Simulation summary

Crystal & Space group & Case & Method & Remark & Result & experimental value \\
\hline
ordered In$_{0.25}$Ga$_{0.75}$Se & P3m1, No. 156 & neutral $\mathrm{V_{Ga}}$ (site 2 of 3), 32-atom cell & PBE+D3(BJ) & - & average outward displacement of the defect's nearest neighbors -0.577 Å; displacement d$_{max}$ of the most displaced host atom 1.157 Å & - \\
W2S3Se & R3m & F substituting for S (site 1 of 3), 1 in 12 & PBE+D3(BJ) & doubtful & calculated widest gap in the density of states around E$_F$ 0.477 eV & - \\
Bi$_2$Sb$_2$Se$_3$Te$_3$ & Cm, No. 8 & (010) surface plane, 6.3 Å film & DFT-PBE & - & electron affinity 4.16 eV & - \\
ordered InAs$_{0.5}$P$_{0.5}$ & P3m1, No. 156 & (11$\bar{2}$0) surface plane, 6.3 Å film & PBE0@PBE & - & ionization potential 6.06 eV & - \\
ordered InSe$_{0.5}$S$_{0.5}$ & P$\bar{3}$m1, No. 164 & nanosheet, 3 layers & DFT-HSE06 & - & calculated direct band gap 1.792 eV & - \\
GdYPt$_2$Bi$_2$ & R3m, No. 160 & - & DFT-PBEsol & - & calculated E$_{gap}$ (HOMO-LUMO) 0.000 eV & - \\
InAlN2 & I-42d & neutral In interstitial, 32-atom cell & DFT-PBEsol & - & calculated widest gap in the density of states around E$_F$ 1.157 eV; calculated E$_{gap}$ (HOMO-LUMO) 0.000 eV & Al0.5In0.5N (alloy, wurtzite, P63mc): optical gap 2.56 eV (film, sputtered on sapphire, degenerate n-type 10^20-10^21 cm-3, Burstein-Moss shifted) \\
RhCo & P-6m2 & (11-20) surface, 9.2 Å film & DFT-PBEsol & - & average DOS within approximately ±0.2 eV of the Fermi level 1.398 states/eV per atom; spin polarization near the Fermi level -31.21 %; largest local magnetic moment (spin contribution) 2.020 Bohr magnetons & - \\
Li$_2$AgSn & Fm$\bar{3}$m, No. 225 & - & DFT-PBE & - & average DOS within approximately ±0.4 eV of the Fermi level 0.309 states/eV per atom & - \\
BaSrPt$_2$Sb$_6$ & Amm2, No. 38 & (110) surface plane, 5.3 Å film & MACE-MPA-0 (machine-learned potential) & - & specific surface energy 0.24 J/m^2 & - \\
niobia & Pmmn, No. 59 & (010) surface plane, 12.9 Å film & PW91 & doubtful: it includes the strain energy of another functional's geometry & specific surface energy 0.63 J/m^2 & - \\
ScTaRu$_2$ & Fm$\bar{3}$m, No. 225 & (110) surface plane, 11.1 Å film & DFT (LDA) & - & calculated energy gap 0.00 eV & - \\